Calculated properties

Task: estimate the DFT-HSE06 result for a neutral tungsten antisite on the vanadium site (W(V)) in V6WGe [Pm-3] (supercell of 32 atoms).
Answer: D(E) averaged from about 0.4 eV below to about 0.4 eV above EF 0.580 states/eV per atom

Q: What does DFT-HSE06 give for Sb substituting for Se in Be2SeTe [P-4m2] (1 in 16)?
A: The unit-cell edge length a is 3.836 Å, the lattice parameter c is 5.377 Å, the average of the 4 shortest interatomic distances from the doping site is 2.441 Å and the ΔV_atom/V_atom is 0.820 %.